{"formula": "initially bare cubic TaN(100), then modified (N replaced by 3 Cl: 2.6 per nm²)", "case": "recoil ejection of Cl from the surface, kick along the outward normal to the Cl atom, which has 1 Cl-Ta bond to the surface and is outermost, 0.77 nm² cell at 0 K", "xc": "r²SCAN", "interatomic distance in the Cl–Ta bond to the surface before momentum transfer [Å]": 2.33, "Bader charge on the kicked Cl atom before the kick [e]": -0.57, "mean Bader charge on the bonded Ta neighbors before the kick [e]": 2.06}